First-principles data

Calculations on ScCo2Pb (Fm-3m) with DFT-HSE06 (remark: doubtful) yield a cell volume per atom of 17 Å³/atom. Calculations on CoSnO2 (P63/mmc) (same cell size and shape as CrSnO2) with DFT-r2SCAN yield an average nearest-neighbor distance of 2.082 Å and an average distance from the Co site to its 6 nearest neighbors of 1.994 Å. With PET-OMat-S (machine-learned potential), we obtain for NbCu5 (F-43m) (under 6 GPa) a lowest optical phonon frequency at Γ (imaginary shown as negative) of 70.43 1/cm. With DFT-PBEsol, we obtain for SrMgZn2Si2 (P-3m1) a mean density of states in a window of roughly ±0.2 eV centred on E_F of 0.216 states/eV per atom, a Hill-averaged shear modulus G_H of 33.34 GPa, a Young's modulus (Voigt–Reuss–Hill average) of 84.21 GPa, an elastic stiffness coefficient c11 of 139.7 GPa, an elastic stiffness coefficient c12 of 46.95 GPa and an elastic stiffness coefficient c13 of 39.70 GPa. Calculations on CoNi2Ga3 (P4/mmm) (under 4 GPa) with SevenNet-0 (machine-learned potential) (remark: without LO-TO splitting) yield a highest-frequency Γ mode without LO–TO splitting of 234 1/cm. With optB88-vdW, we obtain for La2S2Se (Immm) a cell volume per atom of 34 Å³/atom. With DFT-r2SCAN, we obtain for Al4NP2As (P-4m2) (remark: doubtful) a harmonic mean of the directional hole effective masses of 0.353 mₑ. Calculations on WTa2V3C3 (P3m1) with r2SCAN+SOC yield a cell volume per atom of 12 Å³/atom. Calculations on ScRhZn4 (F-43m) (+2.4% [001] uniaxial strain, lateral dimensions fixed) with DFT-r2SCAN (remark: doubtful) yield a static dielectric constant of 62. Calculations on Sb6S3Se2Te4 (Cm) (under 4.5 GPa) with SG4 yield a computed E_gap of 0.0 eV. Calculations on ordered CsNa1.5Li0.5As0.5P0.5 (Pm) with WC yield a cell volume per atom of 30 Å³/atom. With DFT (LDA), we obtain for ordered Sn0.25Ge0.125Si0.625 (Cmm2) a lowest optical phonon frequency at Γ (imaginary shown as negative) of 68.53 1/cm.